First-principles data

At the r2SCAN+rVV10//rev-vdW-DF2 level, the reaction Ru(CH3)Cp(CO)2* → Ru(CH2)Cp(CO)2* + H* on Ru(0001) (remark: the same calculation in rev-vdW-DF2 missed its lab check; it probably has a faster way to split) shows a forward activation barrier from the adsorbed reactant of 0.25 eV and an E$_{TS}$ − E(gas-phase reactant) of -3.08 eV.
At the r2SCAN+rVV10//rev-vdW-DF2 level, MoO(OH)F$_{2}$* → MoOF$_{2}$* + OH* on Mo(110) (remark: the same calculation in rev-vdW-DF2 missed its lab check; the saddle has no imaginary mode on a rigid slab) shows a forward activation barrier from the adsorbed reactant of 0.35 eV.